Calculations on [Zn(C6H15NO3)(H2O)2]²⁺(aq) (distorted octahedral, singlet, ligand bound by 3 alcohol OH and 1 amine N, protonated at coordinated alcohol O ×3; ligand, in any protonation state: triethanolamine) with ωB97M-V/SMD//B3LYP-D4 with no outer waters yield a Wiberg bond order between zinc and the ligand's amine nitrogen of 0.14, a Wiberg bond index between Zn and the ligand's alcohol OH of 0.10, a minimum Zn–water Wiberg bond order of 0.11 and a max. WBI(Zn–OH2) of 0.13.

Calculations on the etch step (*O)2SiF2 + HF(g) + NH3(g) → (*O)SiF3 + *OH + NH3(g) (HF breaking the Si-O back bond, with NH3 as the proton's relay) on OH-terminated a-SiO2, 4.1 OH/nm² (at a site where one Si atom starts bonded to F at 1.58, F at 1.58, O at 1.59, O at 1.61 Å, 1.45 nm² cell) with ωB97M-V//r2SCAN+rVV10 (remark: not checked against measurements; one patch of a glass that a learned potential made; one site of one small amorphous model; the product is barely a minimum; the reference surface relaxed to a lower form; the surface is metastable, as it has a lower form) yield an energy change from the separated reactants to the products as adsorbed, desorption not included of -1.03 eV.

Calculations on dissolved Hf in zirconium(IV) carbide (space group #225) (rich limits set by the pure elements or spontaneous vacancies, ignoring other compounds) with optB86b-vdW on r2SCAN geometries (remark: the same calculation in r2SCAN missed its lab check; this route is in doubt) yield an equilibrium activation energy for diffusion by the Zr vacancy mechanism, relative to its most stable site (Zr-rich limit) of 12.47 eV and an activation energy for Zr-vacancy-mediated diffusion at equilibrium under C-rich conditions, referenced to the most stable site of 11.28 eV.

Calculations on an O atom (bonded to 4 In at 2.11 to 2.64 Å) in amorphous In2O3 (defect-free, quenched sample 5) with r²SCAN (remark: such values missed their lab check; a learned potential made the glass) yield an oxygen-17 quadrupolar coupling C_Q of 2.04 MHz and an asymmetry ηQ of the quadrupole coupling tensor of 0.57.

Calculations on the reaction IrCp(CO)2* + O* → IrCp(CO)* + CO2* on Ir(111) precovered with 7.4 O per nm² (1.61 nm² cell) with r2SCAN+rVV10//rev-vdW-DF2 (remark: the same calculation in rev-vdW-DF2 missed its lab check on clean surfaces' barriers; the barrier may be far too high, as the path may not begin at the reactant's lowest pose) yield an Ea relative to separately adsorbed reactants of 1.23 eV.

With HSE06 on r2SCAN geometries, we obtain for a Zn atom (bonded to 4 O; 2.64 Å from the defect) at interstitial H (charge -1; as a hydroxyl; nearest metals Zn at 2.4 Å, Ga at 2.4 Å, Zn at 2.5 Å, Zn at 2.6 Å and Ga at 2.6 Å) in non-crystalline In–Ga–Zn oxide with [In]:[Ga]:[Zn] = 1:3:6 (remark: such values missed their lab check; a learned potential made the glass; metals trap two of the electrons, and in HSE06 such forms are almost never as stable as charge +1; includes a lasting rearrangement of the glass; the sign means little, as η is near 1) a C_Q(⁶⁷Zn) of -24.0 MHz.

With r2SCAN with HSE06 band edges, we obtain for the point defect Pb_{B} in cubic boron monoarsenide (space group #216) (remark: a further charge may be stable; this method missed its lab check) a most positive stable charge state of 1 e and a lowest stable charge state q of 0.00 e.

Calculations on an In atom (bonded to 6 O; 2.64 Å from the defect) at an O vacancy holding two H (charge +2; as one H on metal and a hydroxyl; the missing O was bonded to 2 In and 1 Ga; nearest metals Ga at 1.8 Å, In at 2.3 Å, In at 2.9 Å, In at 3.7 Å and Ga at 3.7 Å) in a-InGaO (In:Ga = 1:1) with r²SCAN (remark: such values missed their lab check, which had only other elements; a learned potential made the glass) yield a nuclear quadrupole interaction constant C_Q(¹¹⁵In) of -212 MHz and an asymmetry ηQ of the quadrupole coupling tensor of 0.66.

Calculations on an O atom (bonded to 1 In and 3 Zn; 3.47 Å from the defect) at interstitial H (charge -1; as H on metal; nearest metals Zn at 1.6 Å, In at 2.2 Å, Zn at 2.4 Å, Zn at 3.1 Å and In at 3.3 Å) in a-InZnO (In:Zn = 1:2) with r²SCAN (remark: such values missed their lab check; a learned potential made the glass; usually not the lowest form at this charge) yield an oxygen-17 quadrupolar coupling C_Q of 2.35 MHz and an asymmetry ηQ of the quadrupole coupling tensor of 0.55.

Calculations on Y on Zr's site (2.9 Å into the monoclinic ZrO2(010) from the electrode's outer plane; nearest its centre are Y at 0.0 Å, O at 2.1 Å and O at 2.2 Å) in a stack of MIM structure with a monoclinic ZrO2(010) dielectric, TiN(001) electrodes and 5.5 × 10¹⁴ cm⁻² of excess O with PBEsol on r2SCAN geometries (remark: atoms' shifts narrowly missed their lab check; one small model of the interface) yield a defect-induced initial-state N 1s CLS of a single atom at 3.2 Å from the centre of the defect of -0.03 eV, a change in Zr 3d binding energy on introducing the defect (initial-state model, 2-atom average at 3.4 Å from the defect centre) of -0.10 eV, an initial-state Zr 3d core-level shift (CLS) in binding energy due to the defect for a single atom at 3.5 Å from its centre (lower in value of 2 inequivalent sites there) of -0.17 eV, a defect-induced initial-state Zr 3d binding-energy shift for one atom 3.5 Å from the defect center (higher-valued of 2 site types at that distance) of -0.09 eV, a defect-induced initial-state Ti 2p CLS of a single atom at 3.5 Å from the centre of the defect of -0.08 eV and a defect-induced initial-state Ti 2p CLS of a single atom at 3.6 Å from the centre of the defect of -0.01 eV.

With LC-ωPBE-D3(BJ)/SMD//B3LYP-D4, we obtain for the aqueous cleavage of the Si-Si bond of SiH(OSiH3)(SiH3)-SiH3 (a cluster model of silicon's native oxide) by F⁻ with NH4⁺ (3 further explicit waters, etchant at 1 mol/L, its parts already together, an alternative to the lowest path found, direct path with no adduct) (remark: this method missed its lab check) an overall free-energy barrier ΔG‡ (25 °C, largest climb from the reactants or any earlier minimum) of 92.5 kJ mol⁻¹.

With ωB97X-D3(BJ), we obtain for the gas-phase formation of RuH3Cl and HCl from RuH2Cl2 and H2 by protonolysis a r(Ru–Cl) of the reacting bond in the first reactant of 2.19 Å, a Ru-Cl Mayer BO (reacting bond, reactant 1) of 1.07, a Ru Hirshfeld charge (first reactant) of 0.44 e, an interatomic distance of the second reactant's H–H bond involved in the reaction of 0.76 Å and a MBO(H–H) for the reacting bond in the second reactant of 1.00.

Calculations on dissociation of adsorbed AlH2Br into AlHBr* and H* on Al-terminated ZrAl3(110) (D0₂₃ structure) with optB88-vdW//rev-vdW-DF2 (remark: this method puts whole depositions too far uphill) yield a reaction energy for separately adsorbed reactants and products of 0.22 eV.

With r2SCAN+rVV10, we obtain for a substrate-free film of 6 cation layers cut parallel to (0001) from a wurtzite-type ZnO crystal (P63mc) (2×2 cell, with 4 × (F⁻ added on the positive face and H⁺ added on the negative face) per 36 Å² cell) (remark: not checked against measurements; the relaxation didn't fully converge; without spin, though a triplet is lower in r2SCAN+rVV10) a bulk-normalized polar displacement at the slab center (component along the bulk polarization) of 106 %, a size of the in-plane polar shift between the cation and anion sublattices in the middle of the film of 0.001 Å and a polar displacement of cations relative to anions at the film center, toward the positive surface of 0.662 Å.

With HSE06 on r2SCAN geometries, we obtain for an In atom (neighbours O at 2.08, 2.21, 2.24 and 2.27 Å; H at 1.79 Å; nearest metal In at 3.31 Å; 1.79 Å from the defect) at an O vacancy holding one H (charge +1; as H on metal; the missing O was bonded to 3 In and 1 Zn; nearest metals In at 2.0 Å, Zn at 2.3 Å, In at 2.4 Å, In at 2.5 Å and Zn at 2.8 Å) in non-crystalline In–Ga–Zn oxide with [In]:[Ga]:[Zn] = 2:1:3 (remark: such values missed their lab check, which had only other elements; a learned potential made the glass) a nuclear quadrupole interaction constant C_Q(¹¹⁵In) of -434 MHz and an asymmetry ηQ of the quadrupole coupling tensor of 0.27.

With r²SCAN, we obtain for diffusion of the pair of substitutional Al and a vacancy on Ti sites in bulk C54 TiSi2 (remark: not checked against measurements) an energy barrier for migration of 3.87 eV.

Calculations on the gas-phase ligand exchange WO2Cl2 + (CH3)3CNH2 → WO2((CH3)3CNH)Cl + HCl with PW6B95-D3(BJ)//ωB97X-D3(BJ) (remark: the same calculation in ωB97M-V missed its lab check on activation energies) yield an enthalpic barrier at 298 K from infinitely separated reactants along the singlet reaction path of 32.0 kJ mol⁻¹.

Calculations on ZnTe (space group F-43m) (in shear on (111) along [1-10], other stresses relaxed) with RPBE yield a shear component of the Cauchy stress at an imposed shear strain of 21% of 2.92 GPa, a shear component of the Cauchy stress at an imposed shear strain of 24.5% of 3.19 GPa, a shear component of the Cauchy stress at an imposed shear strain of 28% of 3.40 GPa, a shear component of the Cauchy stress at an imposed shear strain of 31.5% of 3.55 GPa, a shear component of the Cauchy stress at an imposed shear strain of 35% of 3.66 GPa and a shear component of the Cauchy stress at an imposed shear strain of 38.5% of 3.72 GPa.

With r²SCAN, we obtain for zirconium(III) nitride (space group #225) (in compression along [100], other stresses relaxed) a true compressive stress at 12% compression of 123.3 GPa.

With PBEsol on r2SCAN geometries, we obtain for tantalum hopping between interstitial positions in titanium monosilicide (space group #62) (axes b < c < a) (remark: not checked against measurements) a migration barrier within the (100) plane of 1.71 eV, an Em (3D) of 1.80 eV and a formation energy of the highest transition state for Ta migration, referenced to bulk Ta of 7.11 eV.

With rev-vdW-DF2, we obtain for atomic N adsorbed on Al/Cu-terminated η2-CuAl(001) (axes b < c < a) a smallest bond length between N of the adsorbate and Al of the surface of 1.81 Å and a smallest bond length between N of the adsorbate and Cu of the surface of 2.15 Å.

With r2SCAN+rVV10, we obtain for adsorbed B2H6 on bare Ti(0001) (coverage 0.84 per nm², reacted: split into BH2 (on Ti), BH3 (on Ti) and H (on Ti), 3 B-H bonds opened) (remark: the slab's magnetism is unchecked; the slab's magnetism is probably much exaggerated) a Δφ upon adsorption of 0.23 eV and an absolute Hirshfeld spin moment of the adsorbate of 0.31 μB.

Calculations on an O atom (bonded to 3 Ga; 2.83 Å from the defect) at an O vacancy (charge 0; the missing O was bonded to 3 Ga; nearest metals Ga at 1.4 Å, Ga at 1.7 Å, Ga at 2.5 Å, Ga at 3.3 Å and Ga at 3.4 Å) in amorphous Ga2O3 with r²SCAN (remark: not checked against measurements; a learned potential made the glass; with the core hole its sign may differ) yield an initial-state O 1s binding energy relative to the average for oxygen in the defect-free film of 0.69 eV and a ΔEB(O 1s, initial state) with respect to the same site in the defect-free cell of 0.18 eV.

Calculations on the reaction 1/2 [Cu(Me-amd)]2(g) → Cu(s) + CH3CHNCH3(g) + HCN(g) + 1/2 H2(g) (Me-amd: N,N'-dimethylacetamidinate) with r2SCAN+rVV10//rev-vdW-DF2 (remark: this method missed its lab check, putting depositions too far uphill) yield a Gibbs free energy change at 200 °C for gaseous reactants and products each at 1 bar of -0.30 eV, a Gibbs free energy change at 300 °C for gaseous reactants and products each at 1 bar of -0.61 eV and a Gibbs free energy change at 400 °C for gaseous reactants and products each at 1 bar of -0.93 eV.